FeBeSi [Pnma], temperature: 300 / Boltzmann equation in PET-MAD, on a structure that the potential relaxed and DFT didn't / Tr(κL)/3 at 300 K (BTE, ML interatomic potential) 26.51 W/(m K) / maximum directional lattice thermal conductivity κ_lat at T = 300 K (BTE with MLIP force constants) 28.65 W/(m K) / lowest directional lattice thermal conductivity at 300 K from the Boltzmann transport equation with a machine-learning interatomic potential 23.32 W/(m K) / anisotropy factor κ_lat(max)/κ_lat(min) at T = 300 K from the BTE with MLIP force constants 1.23 / directionally averaged lattice thermal conductivity κL of the isotopically pure crystal at 300 K from the phonon BTE with an ML potential 27.08 W/(m K) / average fractional linewidth Γ/ω at T = 300 K from the phonon BTE with an ML potential 0.50 %
NaNi3O6 [Cmcm], temperature: 300 / Boltzmann equation in PET-OMat, on a structure that the potential relaxed and DFT didn't (remark: without scattering by spins) / Tr(κL)/3 at 300 K (BTE, ML interatomic potential) 6.82 W/(m K) / maximum directional lattice thermal conductivity κ_lat at T = 300 K (BTE with MLIP force constants) 9.86 W/(m K) / lowest directional lattice thermal conductivity at 300 K from the Boltzmann transport equation with a machine-learning interatomic potential 0.96 W/(m K) / anisotropy factor κ_lat(max)/κ_lat(min) at T = 300 K from the BTE with MLIP force constants 10.32 / directionally averaged lattice thermal conductivity κL of the isotopically pure crystal at 300 K from the phonon BTE with an ML potential 7.02 W/(m K) / lattice thermal conductivity along the a axis at 300 K from the Boltzmann transport equation with a machine learning interatomic potential 9.86 W/(m K)